| formula | symmetry | system | functional | remark | result |
|---|---|---|---|---|---|
| Sc3Pt2Ga3 intermetallic | - | thin (10-10)-oriented layer, about 12 Å thick (on the ordered crystal's own axes), with Pd for the outermost Pt | GGA-PBEsol | doubtful | D(E) averaged from about 0.2 eV below to about 0.2 eV above EF 0.576 states/eV per atom |
| Ti2CAs(11-20) slab | R-3m | 7.9 Å film | HSE | - | calculated bandgap energy 0.00 eV |
| BiIn4Sb3O8 | R-3m | - | GGA-PBEsol | - | frequency of the highest optical mode at Γ in the computed cell 514.3 cm^-1 |
| niobium silicide Nb3Si2 | P4/mbm | - | HSE03 | - | D(E) averaged from about 0.4 eV below to about 0.4 eV above EF 0.475 states/eV per atom |